{"formula": "Zr2AgAl", "sg": "I4/mmm", "xc": "r2SCAN meta-GGA", "CIELAB lightness L*": 73, "CIELAB a* (+ red, − green)": -1, "b*": 0.00, "C*": 1}